{"formula": "NaK3S2", "sg": "P-4m2", "xc": "HSE06", "crystal density [g/cm^3]": 1.791, "⟨dNN⟩ [Å]": 3.117, "lattice constant a [Å]": 5.119, "c-axis length [Å]": 7.233, "mean bond length between the Na site and its 4 nearest neighbours [Å]": 3.082}